DFT results

A freestanding (100) thin film (t = 0.84 nm) of PdSi [Pnma, orthorhombic] (12 atomic layers, both faces Si-terminated and cut 0.97 Å above the next Pd layer) was studied in DFT-r2SCAN, where its electronic density of states at the Fermi energy, N(EF) equals 0.238 states/(eV atom).